Simulation summary

* low-density amorphous InGaZnO4 (4.75 g/cm³), O atom (bonded to 1 In, 1 Ga and 1 Zn at 1.82 to 2.17 Å), defect-free, quenched sample 5: HSE06 on r2SCAN geometries (remark: such values missed their lab check; a learned potential made the glass) ¹⁷O NMR quadrupolar coupling parameter C_Q 4.02 MHz